Simulation summary

Formula  Symmetry  Method  Computed band gap [eV]
pyrite FeS₂  Pa3̄  GLLB-SC  1.45